Computed values

| Crystal | Space group | System | Theory | Remark | Result |
|---|---|---|---|---|---|
| MgCdSSe | R3m | +1.2% uniaxial strain along [0001] | GGA-PBEsol | - | lowest optical phonon at the zone centre (negative if imaginary) 46.56 cm⁻¹ |
| ZnGaS₂Cl | P2/m | at 4.5 GPa | HSE06 hybrid DFT | - | calculated smallest direct gap 2.111 eV |
| Ti-Mo-Al compound TiMoAl₆ | Cmmm | - | GGA-PBEsol | - | formation energy -0.37 eV per atom |
| tantalum niobium nitride (TaNbN₂) | P3m1 | - | r2SCAN meta-GGA | - | lattice constant a 3.157 Å; lattice constant c 18.16 Å; density 9.595 g/cm³; mean distance to the nearest neighbour 1.972 Å; shortest distance from N to its first shell of neighbours 1.955 Å; longest distance from N to its first shell of neighbours 2.117 Å |
| Mn3Ni3Ge2 | R-3m | - | GGA-PBEsol | - | net magnetic moment 0.66 μB per atom |
| elpasolite Cs2LiLaCl6 | Fm-3m | - | CHGNet 0.3.0 (machine-learned potential) | - | volume 32.0 Å³ per atom |
| InGa₃TeSe₃ | P3m1 | -1.6% biaxial strain in the (0001) plane | PBEsol+D3(BJ) | - | mean electron effective mass 0.10 electron masses |
| MoWN2 | P3m1 | - | PET-OMAD-S (machine-learned potential) | - | formation energy -0.51 eV per atom |
| Ir-Cu-Al compound IrCuAl₆ | P-6m2 | - | optB88-vdW | - | formation energy -0.29 eV per atom |
| rubidium molybdenum indium fluoride (RbMoIn₂F₆) | Fm-3m | - | GGA-PBE | - | net magnetic moment 0.30 μB per atom |
| CrWN2 | P-3m1 | - | r2SCAN meta-GGA | doubtful: it includes the strain energy of another functional's geometry | energy relative to the P63/mmc order 73.14 meV/atom |
| gallium aluminum oxide (Ga₃AlO₆) | R3 | - | DFT-LDA | - | volume 9.2 Å³ per atom |
| WMoO6 | Imma | at 3 GPa | GGA-PBEsol | - | volume 13.7 Å³ per atom |
| cadmium zinc tin oxide (CdZnSnO₄) | Pmma | - | GGA-PBE | - | mean electron effective mass 0.14 electron masses |
| Co-Al compound CoAl | R-3m | spins alternating (0001) planes | GGA-PBE | - | density of states within about 0.4 eV of the Fermi level 0.873 states/eV per atom; largest spin moment on one atom 0.789 μB; energy relative to the ferromagnetic start -9.67 meV per Co atom |
| Ti-W-Co compound TiWCo₄ | F-43m | - | DFT-LDA | - | net magnetic moment 0.00 μB per atom |